compound, space group, system, theory, remark, result
InP, "F-43m, cubic", "In vacancy at the P core of the 90° Shockley partial, Burgers vector 1/6⟨112⟩, line along ⟨110⟩, glide plane (111), core structure: glide set, with the double-period reconstruction, one defect per 16.7 Å of line", HSE06 on r2SCAN geometries, "not checked against measurements; includes the potential of a charged line, which depends on the cell; a neighbour fills the vacancy at the core or in the bulk", (-1/-3) transition level above the bulk valence band maximum for the defect at the dislocation core 1.18 eV
C, "Fd-3m, cubic", "Al on C's site at the Lomer edge dislocation, Burgers vector 1/2⟨110⟩, line along ⟨110⟩, glide plane (001), core structure: 5/7 ring, one defect per 10.1 Å of line", DFT-r2SCAN, not checked against measurements; the crystal between the cell's cores is strongly sheared, (0/-1) transition level above the bulk valence band maximum for the defect at the dislocation core 0.64 eV; ε(0/-1) − E_VBM in the bulk 0.64 eV
CSi, "P63mc, hexagonal", "B on Si's site at the threading edge (a-type) dislocation, 4H polytype, Burgers vector 1/3⟨11-20⟩, line along [0001], glide plane (1-100), lowest core structure found, one defect per 10.1 Å of line", DFT-r2SCAN, not checked against measurements, (0/-1) transition level above the bulk valence band maximum for the defect at the dislocation core 1.08 eV; ε(0/-1) − E_VBM in the bulk 0.10 eV
GaP, "F-43m, cubic", "interstitial H at the Ga core of the Lomer edge dislocation, Burgers vector 1/2⟨110⟩, line along ⟨110⟩, glide plane (001), core structure: 5/7 ring, one defect per 15.4 Å of line", DFT-r2SCAN, not checked against measurements; the crystal between the cell's cores is strongly sheared, ε(+1/-1) − E_VBM in the bulk 1.03 eV